Calculated properties

[r2SCAN ΔSCF on r2SCAN+rVV10 geometries] α-cristobalite SiO2(101) slab with single (Q3) silanols at a coverage of 4.9 nm⁻², C atom (in a molecule with no bond to the surface; bonded to 3 H and Si; one of 3 alike) of intact adsorbed SiMe3(OMe), surface coverage 0.61 nm⁻² (remark: not checked against measurements): core-level C 1s binding-energy shift (relative to C bonded to 3 H and Si in gaseous SiMe3(OMe)) = -0.06 eV, initial-state part of the C 1s shift (relative to C bonded to 3 H and Si in gaseous SiMe3(OMe)) = 0.59 eV, final-state (screening) part of the C 1s shift (relative to C bonded to 3 H and Si in gaseous SiMe3(OMe)) = -0.65 eV